First-principles data

compound & symmetry & system & method & remark & result \\
\hline
tetragonal HfMn$_2$Pt$_9$ & P4/mmm & $\mathrm{Ag_{Pt}}$ (site 4 of 4), 11.1% Ag-doped & r2SCAN+rVV10 & - & density of states within about 0.4 eV of the Fermi energy 0.536 states/eV per atom; spin polarisation near the Fermi level 20.66 %; total magnetization of the cell 9.158 μB; largest local magnetic moment (spin contribution) 4.195 μB \\
orthorhombic Cu$_2$In$_3$GaTe$_8$ & F222 & - & MACE-MPA-0 (machine-learned potential) & doubtful: it relaxed to a cell whose proportions differ from the given one's by over 8% & polycrystalline transverse sound velocity 1.436 km s⁻¹; Debye temperature derived from elastic moduli 149.1 K \\
tetragonal MgLaSn$_6$ & P4/mmm & $\mathrm{V_{La}}^{×}$, supercell size: 32 atoms & PBEsol & - & density of states within about 0.4 eV of the Fermi energy 0.468 states/eV per atom \\
rhombohedral LaYS$_2$ & R$\bar{3}$m & (11$\bar{2}$0) facet, thickness t = 5.9 Å & r2SCAN+SOC & - & density of states within about 0.2 eV of the Fermi energy 0.558 states/eV per atom \\
tetragonal RbAuC$_2$ & P4/mmm & (110) facet, thickness t = 12.6 Å & HSE12+SOC & - & theoretical direct gap E$_g$,dir 3.001 eV \\
triclinic La$_3$Y$_3$PSb$_5$ & P1 & - & HSE06 & - & theoretical band gap 0.00 eV \\
triclinic Ge$_{10}$Si$_5$C & P1 & $\mathrm{V_{Ge}}^{×}$ (site 5 of 10), 32-atom supercell, referenced to the pure elements & PET-OMat-S (machine-learned potential) & - & formation enthalpy 2.30 eV \\
orthorhombic CsUCuSe$_3$ & Cmcm & $\mathrm{V_{Se}}^{×}$ (4-fold site), supercell size: 36 atoms & LDA & - & density of states within about 0.4 eV of the Fermi energy 1.211 states/eV per atom; spin polarisation near the Fermi level 94.76 %; total magnetization of the cell 13.99 μB; largest local magnetic moment (spin contribution) 2.194 μB \\
cubic AuSb & Fm$\bar{3}$m & (110) facet, thickness t = 6.0 Å & r²SCAN & doubtful & work function Φ 4.56 eV \\
tetragonal Si$_3$GeS$_8$ & I$\bar{4}$2m & - & r2SCAN+D3(BJ) & - & heat of formation -0.69 eV atom⁻¹ \\
rhombohedral Pt$_3$Te$_2$ & R32 & - & PET-MAD-S 1.6 (machine-learned potential) & - & isotropic shear modulus μ (Hill approximation) 31.38 GPa; VRH-averaged elastic modulus E 86.39 GPa; C$_{11}$ 183.6 GPa; C$_{12}$ 104.4 GPa; C$_{13}$ 74.09 GPa; C$_{33}$ 179.3 GPa \\
tetragonal CaNi$_2$SiAs & I4mm & $\mathrm{P_{As}}$, 1 of 5 replaced & MS-PBEl & doubtful: it includes the strain energy of another functional's geometry & substitution energy -0.32 eV \\
monoclinic In$_6$N$_5$As & Cm & $\mathrm{As_{N}}^{×}$ (site 2 of 3), 36-atom supercell, referenced to the pure elements & r2SCAN+D3(BJ)-ATM+SOC & doubtful: it includes the strain energy of another functional's geometry & formation enthalpy 0.90 eV \\
CuAuO2 & I4122 & - & HISS & - & density of states within about 0.4 eV of the Fermi energy 0.026 states/eV per atom \\
tetragonal Ga$_2$Se$_5$ & I4/m & $\mathrm{Sn_{Ga}}$, 1 of 8 replaced & r²SCAN & - & total magnetization of the cell 1 μB; largest local magnetic moment (spin contribution) 0.147 μB \\
Ca4O3F2 & C2/m & Cl substituting for O (6-fold site), 1 in 9 & PBEsol & doubtful: two programs disagree under PBEsol & theoretical largest eigenvalue gap in the neighborhood of the Fermi level 3.216 eV \\